With ωB97M-V/SMD//B3LYP-D4 with no outer waters, we obtain for the dication [TiO(NH3)(H2O)4]²⁺ in water (octahedral, singlet) a HOMO eigenvalue of -12.166 eV, a LUMO energy (may be a diffuse state) of -0.048 eV, an implicit solvation energy of -948.2 kJ mol⁻¹ and a dipole moment about the center of mass of 9.86 D.
With ωB97M-V/SMD//B3LYP-D4 with no outer waters, we obtain for [Sr(OH)2(H2O)6]⁰(aq) (distorted square antiprismatic, singlet) a HOMO eigenvalue of -9.721 eV, a LUMO energy (may be a diffuse state) of 0.394 eV, an implicit solvation energy of -262.0 kJ mol⁻¹ and a dipole moment of 18.44 D.
Calculations on aqueous-phase [TiF(OH)4]− (trigonal bipyramidal, singlet) with ωB97M-V/SMD//B3LYP-D4 with no outer waters yield a HOMO eigenvalue of -10.589 eV, a LUMO energy (may be a diffuse state) of 0.775 eV, an implicit solvation energy of -288.0 kJ mol⁻¹ and a dipole moment about the center of mass of 4.15 D.
With ωB97M-V/SMD//B3LYP-D4 with no outer waters, we obtain for aqueous-phase [CaF(H2O)7]+ (dodecahedral, singlet) a HOMO eigenvalue of -11.602 eV, a LUMO energy (may be a diffuse state) of 0.392 eV, an implicit solvation energy of -321.2 kJ mol⁻¹ and a dipole moment about the center of mass of 9.67 D.
Calculations on aqueous-phase [ZnF3(H2O)2]− (trigonal bipyramidal, singlet) with ωB97M-V/SMD//B3LYP-D4 with no outer waters yield a HOMO eigenvalue of -11.111 eV, a LUMO energy (may be a diffuse state) of 0.803 eV, an implicit solvation energy of -347.0 kJ mol⁻¹ and a dipole moment about the center of mass of 3.31 D.
Calculations on aqueous-phase [Au(OH)2]− (linear, singlet) with ωB97M-V/SMD//B3LYP-D4 with no outer waters yield a HOMO eigenvalue of -9.038 eV, a LUMO energy (may be a diffuse state) of 1.169 eV, an implicit solvation energy of -281.1 kJ mol⁻¹ and a dipole moment about the center of mass of 2.64 D.
With ωB97M-V/SMD//B3LYP-D4 with no outer waters, we obtain for aqueous [AuCl2(H2O)2]⁺ (square planar, singlet) a HOMO eigenvalue of -11.300 eV, a LUMO energy (may be a diffuse state) of -2.807 eV, an implicit solvation energy of -342.8 kJ mol⁻¹ and a dipole moment about the center of mass of 11.50 D.
Calculations on aqueous-phase [VF3(H2O)3]− (octahedral, quartet) with ωB97M-V/SMD//B3LYP-D4 with no outer waters yield a HOMO eigenvalue of -6.259 eV, a LUMO energy (may be a diffuse state) of 0.751 eV, an implicit solvation energy of -404.2 kJ mol⁻¹ and a dipole moment about the center of mass of 11.95 D.